According to HSE, RbKMgSnTe$_4$ [P4$_2$22] has an enthalpy of formation of -0.79 eV/atom.